Calculated properties

Crystal & System & Functional & Remark & Energy of adsorption, negative when adsorption is favorable [eV] \\
\hline
Sn(OtBu)4 adsorbed on α-cristobalite SiO2(101) with 4.9 single silanols per nm² & coverage 0.61 per nm², intact & r2SCAN+rVV10 & this method missed its lab check & -1.23 \\